Calculated properties

Q: What does HISS give for Ag on Ga's site in zinc-blende GaP (F-43m) (net spin 1 μB at charge -1 and 0 μB at charge -2) (remark: such barriers missed their lab check, and real ones can be far lower)?
A: The E_b (Marcus), hole capture, q = -2 is 1.05 eV.